Mg-doped rock-salt BaO (2 Mg replacing Ba in 16 formula units) (one quasi-random cell, stress-free, space group Cm) was studied in r2SCAN+rVV10 (remark: not checked against measurements), where its average length of the bonds to magnesium equals 1.962 Å, its d<sub>min</sub> of Mg bonds equals 1.948 Å, its effective number of nearest neighbors around Mg equals 3, its largest deviation of Mg from its ideal lattice site equals 1.06 Å, its average length of the bonds to barium equals 2.725 Å and its d<sub>min</sub> of Ba bonds equals 2.497 Å.